Calculated properties

DD-PBE0 on HSE06 geometries gives a pair made of a Sn substitutional on Hf and an O vacancy in monoclinic HfO₂ (charge +1, spin 1/2, on the O site with 3 Hf at a mean 2.08 Å, about C1 symmetry, nucleus: O with 4 Hf at 2.10 to 2.34 Å, 4.15 Å from the atom with the most spin) (remark: this charge is never the stable one) an a_iso(¹⁷O) of -7.91 MHz, an anisotropic part b of the ¹⁷O hyperfine interaction (A∥ = a_iso + 2b) of -2.23 MHz, a ¹⁷O quadrupole coupling constant of -1.13 MHz and a Voronoi atomic spin population ρ of 0.029 electrons. HSE06 predicts that a Mg substitutional on Al in α-Al₂O₃ (charge +1, spin 1, about C1 symmetry, nucleus: O with 4 Al at 1.88 to 2.04 Å, 6.87 Å from the atom with the most spin) has an a_iso(¹⁷O) of -11.7 MHz, an anisotropic part b of the ¹⁷O hyperfine interaction (A∥ = a_iso + 2b) of -15.5 MHz, a ¹⁷O quadrupole coupling constant of -1.34 MHz, a quadrupole asymmetry parameter of 0.88, a Voronoi atomic spin population ρ of 0.181 electrons and an atomic s spin population ρs (PAW sphere) of 0.004 electrons. DD-PBE0 on HSE06 geometries predicts that interstitial H in α-quartz SiO2 in P3221 (charge 0, spin 1/2, about C2 symmetry, nucleus: O with 2 Si at 1.61 Å, 2.31 Å from the atom with the most spin, mean of 2 alike) (remark: this charge is never the stable one) has an a_iso(¹⁷O) of -30.9 MHz, an anisotropic part b of the ¹⁷O hyperfine interaction (A∥ = a_iso + 2b) of -4.36 MHz, a ¹⁷O quadrupole coupling constant of -5.64 MHz and a Voronoi atomic spin population ρ of 0.024 electrons. PBEsol on HSE06 geometries gives Mn on Ga's site in InGaZnO4 in P2/m (Ga and Zn ordered in rows, charge 0, spin 2, about Cs symmetry, nucleus: O with 2 Zn at 1.96 Å, 1 Mn at 1.97 Å and 1 Ga at 2.08 Å, 1.97 Å from the atom with the most spin) an a_iso(¹⁷O) of -8.69 MHz, an anisotropic part b of the ¹⁷O hyperfine interaction (A∥ = a_iso + 2b) of 1.13 MHz, a ¹⁷O quadrupole coupling constant of 1.29 MHz and a Voronoi atomic spin population ρ of 0.093 electrons. DD-PBE0 on HSE06 geometries gives N on O's site next to a vacancy of Zn in wurtzite ZnO in P63mc (charge -2, spin 1/2, about Cs symmetry, nucleus: O with 4 Zn at 1.95 to 2.03 Å, 3.12 Å from the atom with the most spin, mean of 2 alike) an a_iso(¹⁷O) of -2.09 MHz, an anisotropic part b of the ¹⁷O hyperfine interaction (A∥ = a_iso + 2b) of -1.39 MHz, a ¹⁷O quadrupole coupling constant of 0.69 MHz and a Voronoi atomic spin population ρ of 0.005 electrons. DD-PBE0 on HSE06 geometries predicts that a Ti substitutional on Hf in monoclinic ordered Hf₀.₅Zr₀.₅O₂ in Pc (polar orthorhombic phase, Hf and Zr in alternate (001) planes, charge -1, spin 1/2, about C1 symmetry, nucleus: O with 2 Zr at 2.11 to 2.22 Å, 1 Ti at 2.14 Å and 1 Hf at 2.23 Å, 2.14 Å from the atom with the most spin) has an a_iso(¹⁷O) of 2.33 MHz, an anisotropic part b of the ¹⁷O hyperfine interaction (A∥ = a_iso + 2b) of -1.19 MHz, a ¹⁷O quadrupole coupling constant of -1.52 MHz and a Voronoi atomic spin population ρ of 0.006 electrons.